Computed values

Q: What does PBE+D3(BJ) give for SnZnO$_2$ in P4mm (P = 0.5 GPa)?
A: The near-Fermi-level density of states (DOS, window half-width ≈ 0.4 eV) is 0.129 states/eV per atom.

Q: What does PBEsol give for Fe$_3$CoPt$_4$Mn$_4$ in Pmm2?
A: The near-Fermi-level density of states (DOS, window half-width ≈ 0.4 eV) is 1.077 states/eV per atom, the spin polarisation near the Fermi level is -30.64 % and the maximum local spin moment is 3.641 Bohr magnetons.